formula	symmetry	case	functional	remark	result
rock-salt ThN	Fm-3m	(001) surface, 5.1 Å film	r2SCAN	-	D(E) averaged from about 0.2 eV below to about 0.2 eV above EF 1.024 states/eV per atom
Mo2Co2Ni	I4/mmm	(110) surface, 7.4 Å film	PBEsol	-	D(E) averaged from about 0.2 eV below to about 0.2 eV above EF 1.375 states/eV per atom; near-EF spin polarization -32.52 %; maximum local spin moment 1.220 μB
cementite-type Pd₃P	-	(010) facet, 7.4 Å thick layer	LDA	-	D(E) averaged from about 0.2 eV below to about 0.2 eV above EF 0.396 states/eV per atom
ZrTiN2	R-3m	(10-10) surface, 3.6 Å film	PBE	-	D(E) averaged from about 0.2 eV below to about 0.2 eV above EF 0.713 states/eV per atom
BiFeI	Pmn2₁	(100) facet, 5.6 Å thick layer	PBE	-	D(E) averaged from about 0.2 eV below to about 0.2 eV above EF 0.554 states/eV per atom; near-EF spin polarization -39.49 %; maximum local spin moment 2.568 μB
PdZnMg₂	Fm-3m	(110) facet, 6.9 Å thick layer	rev-vdW-DF2	-	D(E) averaged from about 0.2 eV below to about 0.2 eV above EF 0.422 states/eV per atom
NiZrSi₂	Pmn2₁	-	PBE	-	D(E) averaged from about 0.2 eV below to about 0.2 eV above EF 0.303 states/eV per atom
TiVCN	P4/mmm	(110) surface, 4.1 Å film	r2SCAN+rVV10	-	D(E) averaged from about 0.2 eV below to about 0.2 eV above EF 0.520 states/eV per atom
ordered Pt₂Ge₀.₅Si₀.₅	C2/m	-	r2SCAN+SOC	-	D(E) averaged from about 0.2 eV below to about 0.2 eV above EF 0.251 states/eV per atom
SnZrSe₄	C2/m	two-dimensional (2D) nanosheet, 1L	LDA (VWN)	-	D(E) averaged from about 0.2 eV below to about 0.2 eV above EF 0.217 states/eV per atom
rocksalt indium phosphide	Fm-3m	-	PBEsol	-	D(E) averaged from about 0.2 eV below to about 0.2 eV above EF 0.525 states/eV per atom; average Fermi velocity 7.464 10⁵ m/s
bcc chromium	-	(001) facet, 7.0 Å thick layer	PBEsol	doubtful	D(E) averaged from about 0.2 eV below to about 0.2 eV above EF 0.734 states/eV per atom; near-EF spin polarization 46.38 %; maximum local spin moment 2.232 μB
rock-salt InN	Fm-3m	(001) surface, 7.0 Å film	LDA (VWN)	-	D(E) averaged from about 0.2 eV below to about 0.2 eV above EF 0.193 states/eV per atom
CuNi₃	I4/mmm	-	PBE	-	D(E) averaged from about 0.2 eV below to about 0.2 eV above EF 1.247 states/eV per atom; average Fermi velocity 2.113 10⁵ m/s; near-EF spin polarization -68.40 %; maximum local spin moment 0.557 μB
CuPt	C2/m	(100) facet, 14.6 Å thick layer	r2SCAN	-	D(E) averaged from about 0.2 eV below to about 0.2 eV above EF 0.779 states/eV per atom
Nb₅Sb₄	I4/m	(001) facet, 7.1 Å thick layer	PBEsol	-	D(E) averaged from about 0.2 eV below to about 0.2 eV above EF 0.875 states/eV per atom
NbTiSi₂	Cmmm	(010) facet, 4.5 Å thick layer	WC	-	D(E) averaged from about 0.2 eV below to about 0.2 eV above EF 0.636 states/eV per atom
vacancy-ordered double perovskite cesium hexachlorotungstate(IV)	Fm-3m	(110) facet, 14.3 Å thick layer	vdW-DF-C09	-	D(E) averaged from about 0.2 eV below to about 0.2 eV above EF 1.495 states/eV per atom
MnP-type iridium monosilicide	Pnma	(001) facet, 12.5 Å thick layer	PBEsol	-	D(E) averaged from about 0.2 eV below to about 0.2 eV above EF 0.472 states/eV per atom
CoAgSrAs₂	P4/nmm	(100) facet, 8.7 Å thick layer	vdW-DF-C09	-	D(E) averaged from about 0.2 eV below to about 0.2 eV above EF 0.692 states/eV per atom
rutile-type tungsten dioxide	-	(001) facet, 6.7 Å thick layer	PBEsol	doubtful	D(E) averaged from about 0.2 eV below to about 0.2 eV above EF 0.149 states/eV per atom
Ti₂ZrN₃	I4/mmm	-	PBE	-	D(E) averaged from about 0.2 eV below to about 0.2 eV above EF 0.380 states/eV per atom
CrNbC2	-	(11-20) film, about 7 Å thick (on the ordered crystal's own axes), with Al for the outermost Cr	r2SCAN	doubtful	D(E) averaged from about 0.2 eV below to about 0.2 eV above EF 0.376 states/eV per atom
Ta2NbC3	P-3m1	(10-10) surface, 5.4 Å film	revPBE	-	D(E) averaged from about 0.2 eV below to about 0.2 eV above EF 0.343 states/eV per atom
NbTaHfC₃	Imm2	(010) facet, 4.5 Å thick layer	PBEsol	-	D(E) averaged from about 0.2 eV below to about 0.2 eV above EF 0.391 states/eV per atom
Hf₃CN₂	C2/m	(100) facet, 4.9 Å thick layer	PBE	-	D(E) averaged from about 0.2 eV below to about 0.2 eV above EF 0.629 states/eV per atom
AlMnY	P4/nmm	(100) facet, 6.3 Å thick layer	PBEsol	-	D(E) averaged from about 0.2 eV below to about 0.2 eV above EF 0.786 states/eV per atom; near-EF spin polarization 0.16 %; maximum local spin moment 2.383 μB
ordered W₀.₅Mo₀.₅Si₂	Cmme	(110) facet, 5.9 Å thick layer	rSCAN	-	D(E) averaged from about 0.2 eV below to about 0.2 eV above EF 0.406 states/eV per atom
Lu2Pd2Pb	P4/mbm	-	PBEsol	-	D(E) averaged from about 0.2 eV below to about 0.2 eV above EF 0.537 states/eV per atom
TiSiGe	P2/c	(001) facet, 8.4 Å thick layer	revPBE	-	D(E) averaged from about 0.2 eV below to about 0.2 eV above EF 0.558 states/eV per atom
CuIr	P-6m2	(11-20) facet, 5.3 Å thick layer	PBEsol	-	D(E) averaged from about 0.2 eV below to about 0.2 eV above EF 1.018 states/eV per atom
ordered Ta₀.₅Nb₀.₅As₀.₅P₀.₅	Imm2	(010) facet, 6.8 Å thick layer	r2SCAN	-	D(E) averaged from about 0.2 eV below to about 0.2 eV above EF 0.461 states/eV per atom